{"formula": "PdBiO4", "sg": "Cmmm", "case": "(100) slab", "xc": "r2SCAN", "work function [eV]": 6.6}
{"formula": "Al6Ru2Ni3", "sg": "Immm", "case": "(112) slab, no spin", "xc": "r2SCAN", "work function [eV]": 4.5}
{"formula": "A15 Mo3Os", "sg": "Pm-3n", "case": "(211) surface", "xc": "r2SCAN", "work function [eV]": 4.4}
{"formula": "Ga2ZnTa", "sg": "I-4m2", "case": "(112) slab", "xc": "r2SCAN", "work function [eV]": 4.3}
{"formula": "Sc6SiSe5", "sg": "C2/m", "case": "(10-1) slab", "xc": "r2SCAN", "work function [eV]": 3.1}
{"formula": "Ti2BN", "sg": "P-3m1", "case": "(10-12) slab", "xc": "r2SCAN", "work function [eV]": 3.7}
{"formula": "NbTi2N3", "sg": "P4/nmm", "case": "(110) slab", "xc": "r2SCAN", "work function [eV]": 2.9}
{"formula": "Ga2RhMg", "sg": "Cmcm", "case": "(111) slab", "xc": "r2SCAN", "work function [eV]": 4.1}
{"formula": "Rh5Si4", "sg": "P21/m", "case": "(110) slab", "xc": "r2SCAN", "work function [eV]": 4.6}
{"formula": "Ir4Ba5As4Br2F4", "sg": "I4/mmm", "case": "(001) slab", "xc": "r2SCAN+rVV10", "work function [eV]": 4.2}
{"formula": "Zr4C2O", "sg": "C2/m", "case": "(001) slab", "xc": "r2SCAN", "work function [eV]": 3.5}
{"formula": "ScTi2N3", "sg": "P4/nmm", "case": "(110) surface", "xc": "r2SCAN", "work function [eV]": 2.6}
{"formula": "K2Br", "sg": "P63/mmc", "case": "(10-13) slab", "xc": "r2SCAN+rVV10", "work function [eV]": 2.2}
{"formula": "Al2MnGe", "sg": "P4/nmm", "case": "(113) slab", "xc": "r2SCAN", "work function [eV]": 4.4}
{"formula": "AgPd", "sg": "R-3m", "case": "(10-17) slab", "xc": "r2SCAN", "work function [eV]": 4.7}
{"formula": "Pd3Ti", "sg": "P63/mmc", "case": "(20-21) slab", "xc": "LDA", "work function [eV]": 5.0}
{"formula": "C14 CeOs2", "sg": "P63/mmc", "case": "(10-11) surface", "xc": "r2SCAN", "work function [eV]": 3.2}
{"formula": "In5Rh3SiTe", "sg": "Fmm2", "case": "(110) slab", "xc": "PBEsol", "work function [eV]": 4.3}
{"formula": "Ti8KO8N4", "sg": "P-3m1", "case": "(0001) slab", "xc": "r2SCAN", "work function [eV]": 2.2}
{"formula": "Nb5K2O8", "sg": "P4/mmm", "case": "(001) slab", "xc": "r2SCAN", "work function [eV]": 1.9}
{"formula": "InTh3N", "sg": "Pm-3m", "case": "(211) slab", "xc": "r2SCAN", "work function [eV]": 3.3}
{"formula": "AuCoO2", "sg": "P63/mmc", "case": "(10-10) slab, no spin", "xc": "r2SCAN+U", "work function [eV]": 4.8}
{"formula": "Al2Hg2Ni3", "sg": "I4/mmm", "case": "(001) slab, no spin", "xc": "r2SCAN", "work function [eV]": 4.3}
{"formula": "W6GaSi", "sg": "Pmma", "case": "(001) surface", "xc": "r2SCAN", "work function [eV]": 4.1}
{"formula": "Zr5C3S2", "sg": "R-3m", "case": "(01-12) slab", "xc": "r2SCAN", "work function [eV]": 3.4}
{"formula": "Co8Mn", "sg": "I4/mmm", "case": "(301) slab", "xc": "r2SCAN", "work function [eV]": 4.9}
{"formula": "Zr3Mg2N5", "sg": "C2/m", "case": "(301) slab", "xc": "r2SCAN", "work function [eV]": 2.4}
{"formula": "Sm2Pr3Ge3", "sg": "P63/mcm", "case": "(11-22) slab", "xc": "r2SCAN", "work function [eV]": 3.2}
{"formula": "hexagonal SnPt", "case": "(21-30) slab", "xc": "PBEsol", "work function [eV]": 4.6}
{"formula": "Lu5Pd4Zr10N20", "sg": "C2/m", "case": "(021) surface", "xc": "r2SCAN", "work function [eV]": 3.6}
{"formula": "TaIr", "sg": "P4/mmm", "case": "(112) surface", "xc": "r2SCAN", "work function [eV]": 3.9}
{"formula": "Ba3NTe", "sg": "Cmcm", "case": "(110) slab", "xc": "r2SCAN", "work function [eV]": 2.2}